Simulation summary

Crystal, Symmetry, System, Functional, Remark, Result
AgFO, -, "(010)-oriented slab, approximately 10 Å thick, indexed in the unit cell of the ordered structure", MGGAC, doubtful: the cell's symmetry or starting geometry may have kept it from a lower structure, electron affinity 5.5 eV
Al₃LaO₁₂Sr₃Ta, Amm2, "V_Al[0] center (site 2 of 2), 40-site supercell", r2SCAN meta-GGA, -, density of states within about 0.4 eV of the Fermi level 0.655 states/eV per atom
AgCuLa₂(110) surface, P4/mmm, thickness t = 10.5 Å, HSE06 hybrid DFT, doubtful, density of states within about 0.2 eV of the Fermi level 0.839 states/eV per atom
Al₃AsPSb, P1, "V_P[0] center (site 1 of 2), 48-site supercell", r2SCAN meta-GGA, -, net spin moment of the cell 1 μB; largest spin moment on one atom 0.201 μB
Au₂CsF₇(001) surface, C2/c, thickness t = 6.3 Å, r2SCAN meta-GGA, -, electron affinity 5.6 eV
AuCu₄Zr, F4̄3m, "V_Cu[0] center, 24-site supercell", r2SCAN-L, -, density of states within about 0.4 eV of the Fermi level 0.432 states/eV per atom
I₅InTl₄(010) surface, Immm, thickness t = 10.3 Å, r2SCAN+rVV10, -, ionization energy 5.2 eV
AgBaPdZn, -, "(112̄0)-oriented slab, around 9 angstroms thick, outermost silver swapped out for gold", DFT (PBEsol), -, work function 3.3 eV
MoSi₂Zr₂, P4/mbm, -, r2SCAN meta-GGA, -, lattice constant a 6.713 Å; lattice constant c 3.799 Å
Mg2RuGa, P63/mmc, "(10-10) surface, 3.7 Å film", HSE06 hybrid DFT, -, calculated band gap 0.0 eV
stannite Cu2CdSnS4, I-42m, "As substituting for Cd, 1 in 4", DFT (PBEsol), doubtful, net spin moment of the cell 0.166 μB; largest spin moment on one atom 0.021 μB
ordered WVS₂.₅Te₁.₅, P3m1, "Mo_W center (next to 6 Te), 1/6 substitution", r2SCAN+D3(BJ), -, lattice constant a 3.308 Å; lattice constant c 25.81 Å; mean distance from the doped site to its 6 nearest neighbours 2.684 Å; change in volume per atom -0.035 %